[r2SCAN] In₂SnGeGa₂Se₆ (Amm2, orthorhombic): volume per atom = 23.9 Å³/atom
[HSE06] RbLiHfF₆ (P312, trigonal): computed bandgap energy = 9.48 eV
[r2SCAN] CaZrNb₂O₈ (I4̄m2, tetragonal), shear strain of +4.5% between the [110] and [001] directions: E_onset (α = 10 μm⁻¹) = 4.733 eV, reflectivity at 589 nm = 13.53 %, refractive index n (λ = 589 nm) = 2.163, k at 589 nm = 0.000, refractive index n (λ = 193 nm) = 2.486, k at 193 nm = 1.099
[PBEsol+DMFT] CaCo₂Ge₂ (I4/mmm, tetragonal), using the CaCo₂Sn₂ cell parameters: largest screened d-shell local moment in the paramagnetic phase = 0.343 μB, max. d-shell μ_inst = 1.437 μB
[PET-MAD-S 1.6 (machine-learned potential)] W2Ru5Ni (Amm2), -2% biaxial strain in the (001) plane: strain energy per atom = 17.66 meV atom⁻¹, average in-plane stress (tensile positive) = -10.97 GPa
[SevenNet-0 (machine-learned potential)] Fe2PdNi5 (Pmmm): GH = 52.73 GPa, Hill Young's modulus EH = 143.0 GPa, Poisson's ratio (Hill) = 0.356, speed of sound (longitudinal, polycrystalline) = 5.078 km s⁻¹, transverse wave speed cT in a polycrystalline solid = 2.401 km s⁻¹, θD from elastic constants = 355.2 K
[HSE06] Ba₂PbZr₃O₉ (C2, monoclinic), +3.6% biaxial (100) strain at constant perpendicular cell length: computed min. direct gap = 5.024 eV
[HSE06] Co₂PtPdSi₂ (P4̄m2, tetragonal): formation energy per atom = -0.36 eV per atom
[PBEsol] K2MnBr4 (I4/mmm), on the lattice of Rb2MnBr4: single-crystal elastic constant C44 = 5.68 GPa, maximum spin magnetic moment on a single atom = 4.491 μB, Poisson's ratio (Hill) = 0.272, speed of sound (longitudinal, polycrystalline) = 2.739 km s⁻¹, transverse wave speed cT in a polycrystalline solid = 1.532 km s⁻¹, θD from elastic constants = 157.8 K
[r2SCAN] NbAl3 (Pm-3m): formation energy per atom = -0.32 eV per atom [experimental value: NbAl3 (I4/mmm): formation enthalpy -28.4 kcal/mol, or -0.308 eV/atom (298 K)]
[r2SCAN] MgRuCuZn (Pmmm, orthorhombic), biaxial ε∥ = +1.2%, (001) plane: density of electronic states g(E) within roughly 0.2 eV on either side of the Fermi level = 0.417 states/eV per atom, mean Fermi speed = 4.501 10⁵ m/s, strain energy per atom = 3.018 meV atom⁻¹, average in-plane stress (tensile positive) = 2.891 GPa
[r2SCAN] Nb₃Al₂Mo₃ (Immm, orthorhombic): calculated density = 7.873 g/cc, mean NN distance = 2.716 Å, lattice parameter a = 3.303 Å, lattice constant b = 4.428 Å, cell length c = 17.89 Å, Al-site bond length averaged over the 14 nearest neighbours = 2.927 Å